When silver diffusion by exchange with a vacancy in tungsten (Im-3m) (substitutional on the W site, paired with V_W) is calculated with r²SCAN, the Bader charge on Ag at the saddle point is -0.44 e, the Ag magnetic moment at the saddle point is 0.0 Bohr magnetons, the relaxation volume ΔV_rel at the transition state is -3.6 Å3 and the minimum Ag-W distance at the transition state is 2.70 Å.

When single Ag atom on unsupported graphene with one V_C point defect (adatom at its binding site) is calculated with r2SCAN+rVV10, the net atomic charge of Ag from Bader analysis is 0.47 e, the Hirshfeld spin moment of Ag is 0.14 Bohr magnetons, the net magnetic moment (spin) is 1 Bohr magnetons and the minimum Ag–C separation is 2.17 Å.

When single silver adatom on suspended monolayer HfSe2 (1T polytype) without defects (adatom at its binding site) is calculated with r2SCAN+rVV10, the net atomic charge of Ag from Bader analysis is 0.43 e, the minimum Ag–Se separation is 2.64 Å and the minimum Ag–Hf separation is 3.02 Å.

We ran r²SCAN on Ag migration by the vacancy mechanism in MoSi2 (I4/mmm) (on Mo's site, paired with a vacancy of Mo) and found that its Bader charge on Ag at the saddle point is -0.35 e, its Ag magnetic moment at the saddle point is 0.0 Bohr magnetons, its relaxation volume ΔV_rel at the transition state is 14.5 Å3, its minimum Ag-Si distance at the transition state is 2.56 Å and its minimum Ag-Mo distance at the transition state is 3.04 Å.

We ran r²SCAN on a silver substitutional on tungsten (AgW) in ditungsten carbide (P-31m) and found that its q_Bader(Ag) is 0.06 e, its μ(Ag) is 0.0 Bohr magnetons, its Ω_rel is 3.4 Å3, its nearest Ag–C separation is 2.21 Å and its nearest Ag–W separation is 2.79 Å.

We ran r²SCAN on Ag on C's site in WC (P-6m2) and found that its q_Bader(Ag) is -0.46 e, its μ(Ag) is 0.0 Bohr magnetons, its Ω_rel is 15.2 Å3, its nearest Ag–W separation is 2.40 Å and its nearest Ag–C separation is 2.84 Å.

When amorphous Ta4N5 with one Ta atom replaced by Ag (arithmetic mean over sites) is calculated with r²SCAN (remark: a learned potential made the glass), the net atomic charge of Ag from Bader analysis is 0.32 e, the Bader volume of Ag is 16.8 Å3, the Ag magmom is 0.0 Bohr magnetons and the NN distance around Ag is 2.25 Å.

When a silver substitutional on aluminum (AgAl) in nickel monoaluminide (Pm-3m) is calculated with r²SCAN, the q_Bader(Ag) is -0.45 e, the μ(Ag) is 0.0 Bohr magnetons, the Ω_rel is 4.3 Å3, the nearest Ag–Ni separation is 2.60 Å and the nearest Ag–Al separation is 2.83 Å.

We ran r²SCAN on silver at an interstitial site (Ag_i) in α-quartz silica (P3_221) (charge +1, atom: Ag with 6 O at 2.23 to 2.61 Å, part of the defect) and found that its ground-state Bader charge of Ag is 0.69 e.

We ran r²SCAN on Ag replacing Zn at the I_2 fault, (0001) plane, in zinc oxide (P6_3mc) (in the q = -1 charge state) and found that its Bader charge of Ag at the site nearest the fault plane is 0.55 e, its d_NN(Ag), site closest to fault plane is 2.285 Å, its Q_Bader(Ag), far from the fault is 0.55 e and its shortest bond length of Ag in the bulk-like region away from the fault is 2.281 Å.

We ran r²SCAN on silver diffusion by exchange with a vacancy in tantalum disilicide (P6_222) (substitutional on the Si site, paired with V_Si) and found that its Bader charge on Ag at the saddle point is -0.58 e, its Ag magnetic moment at the saddle point is 0.0 Bohr magnetons, its relaxation volume ΔV_rel at the transition state is 8.1 Å3, its minimum Ag-Si distance at the transition state is 2.52 Å and its minimum Ag-Ta distance at the transition state is 2.71 Å.

We ran r²SCAN on a single interstitial Ag atom in a-SiO2 (charge state -1, ground-state site in each structural model, averaged over models) (remark: a learned potential made the glass) and found that its net atomic charge of Ag from Bader analysis is -0.04 e and its net magnetic moment (spin) is 0 Bohr magnetons.